DFT results

Crystal  Symmetry  Functional  Result
monoclinic Br₂Ca₃Cl₆Mn  C2/m  r²SCAN+U+rVV10 shifted to the HSE06 gap  long-wavelength refractive index 1.73; clamped-ion dielectric permittivity ε(∞) 3.00; real refractive index (589 nm) 1.76; Δn (long-wavelength limit) 0.031; double refraction for 589 nm light 0.033; Abbe number 41
Ra4CaMn2MoO12  R3m  r²SCAN+U shifted to the HSE06 gap  long-wavelength refractive index 2.14; clamped-ion dielectric permittivity ε(∞) 4.56; real refractive index (589 nm) 2.21; Δn (long-wavelength limit) 0.071; double refraction for 589 nm light 0.093; Abbe number 19
CoFe3Sb2(PO4)6  R3  r²SCAN+U shifted to the HSE06 gap  long-wavelength refractive index 1.84; clamped-ion dielectric permittivity ε(∞) 3.37; real refractive index (589 nm) 1.91; Δn (long-wavelength limit) 0.021; double refraction for 589 nm light 0.008; photon energy hν at the 1 per micron onset of direct absorption 2.78 eV
Ba3DyRu2O9  P63/mmc  r²SCAN shifted to the HSE06 gap  long-wavelength refractive index 2.43; clamped-ion dielectric permittivity ε(∞) 5.92; real refractive index (589 nm) 2.30; Δn (long-wavelength limit) 0.340; double refraction for 589 nm light 0.763; photon energy hν at the 1 per micron onset of direct absorption 1.72 eV
Rb3Nb2AsSe11  Cc  r²SCAN+rVV10 shifted to the HSE06 gap  long-wavelength refractive index 2.71; clamped-ion dielectric permittivity ε(∞) 7.36; real refractive index (589 nm) 3.24; Δn (long-wavelength limit) 0.387; double refraction for 589 nm light 0.640; photon energy hν at the 1 per micron onset of direct absorption 2.02 eV
orthorhombic CdCsSe₃Sm  Cmcm  r²SCAN+rVV10 shifted to the HSE06 gap  long-wavelength refractive index 2.32; clamped-ion dielectric permittivity ε(∞) 5.39; real refractive index (589 nm) 2.47; Δn (long-wavelength limit) 0.118; double refraction for 589 nm light 0.153; Abbe number 11
orthorhombic Ba₃Gd₃NaO₂₀Si₆  Ama2  r²SCAN shifted to the HSE06 gap  long-wavelength refractive index 1.68; clamped-ion dielectric permittivity ε(∞) 2.83; real refractive index (589 nm) 1.70; Δn (long-wavelength limit) 0.010; double refraction for 589 nm light 0.010; Abbe number 64
trigonal AsCl₆KZn  P312  r²SCAN+rVV10 shifted to the HSE06 gap  long-wavelength refractive index 1.94; clamped-ion dielectric permittivity ε(∞) 3.75; real refractive index (589 nm) 2.01; Δn (long-wavelength limit) 0.044; double refraction for 589 nm light 0.053; Abbe number 18